Formula & Case & Functional & Remark & Share of the conduction band minimum on layer 4 from the bottom [%] & Share of the conduction band minimum on layer 5 from the bottom [%] & Share of the conduction band minimum on layer 6 from the bottom [%] & Share of the conduction band minimum on layer 7 from the bottom [%] \\
\hline
a 7-layer stack of BN in Ab Bc Ca Ab Bc Ca Ab stacking & sites lettered from the bottom, anions in capitals & rev-vdW-DF2 with spin-orbit coupling & not checked against measurements & 7 & 21 & 39 & 32 \\
7-layer WS$_{2}$ slab with the stacking sequence AbA-BcB-CaC-AbA-BcB-CaC-AbA & bottom-up stacking notation, uppercase anions & HSE06 on r²SCAN+rVV10 geometries & not checked against measurements & 0.00 & 0.00 & 0.00 & 0.00 \\